DFT results

At the HSE06 level, AlAuV₂ (I4/mmm) shows a formation energy from the elements of -0.3 eV per atom.
At the LDA level, InZnY₂ (Amm2) shows an average DOS within approximately ±0.2 eV of the Fermi level of 1.049 states/eV per atom and an average Fermi velocity of 2.679 10⁵ m/s.